Simulation summary

| crystal | space group | theory | remark | result |
|---|---|---|---|---|
| RbKMnCl$_4$ | P2$_1$/m | HSE06 | - | theoretical direct band gap 5.31 eV |
| Rb2BaTa2O7 | I4/mmm | r2SCAN | - | theoretical direct band gap 2.95 eV; theoretical SOC-corrected band gap 2.58 eV |
| CeBi2Cu2O4S2 | I4/mmm | HSE06 | - | theoretical direct band gap 0.54 eV |
| Sr$_2$Pt(OH)$_8$ | P2$_1$/c | GW (G0W0 from r²SCAN) | - | theoretical direct band gap 5.82 eV; VBM quasiparticle weight Z 0.79; CBM quasiparticle weight Z 0.81; theoretical SOC-corrected band gap 5.75 eV; theoretical direct gap E$_g$,dir with spin-orbit coupling included 5.78 eV |
| Rb2NaLuI6 | Fm-3m | HSE06 | - | theoretical direct band gap 4.41 eV; theoretical SOC-corrected band gap 4.15 eV; theoretical direct gap E$_g$,dir with spin-orbit coupling included 4.15 eV |
| ordered Rb$_{1.5}$Na$_{0.5}$MnO$_4$ | P$\bar{3}$m1 | HSE06 | - | theoretical direct band gap 1.84 eV |
| Cs$_2$TcOF$_5$ | I4mm | HSE06 | - | theoretical direct band gap 2.14 eV |
| Ba4B2ON4 | Cmce | GW (G0W0 from r²SCAN) | - | theoretical direct band gap 4.71 eV; VBM quasiparticle weight Z 0.76; CBM quasiparticle weight Z 0.83; theoretical SOC-corrected band gap 4.47 eV; theoretical direct gap E$_g$,dir with spin-orbit coupling included 4.71 eV |
| K$_2$GeTe$_3$O$_{12}$ | R$\bar{3}$m | HSE06 | - | theoretical direct band gap 2.94 eV; theoretical SOC-corrected band gap 2.70 eV; theoretical direct gap E$_g$,dir with spin-orbit coupling included 2.95 eV |
| C$_4$H$_6$N$_4$O | P2$_1$/c | HSE06 | - | theoretical direct band gap 5.05 eV; theoretical SOC-corrected band gap 4.99 eV |
| Cr2TiO5 | C2/c | HSE06 | - | theoretical direct band gap 3.24 eV |
| B-type Tm$_2$Si$_2$O$_7$ | - | HSE06 | 4f levels left out | theoretical direct band gap 6.65 eV |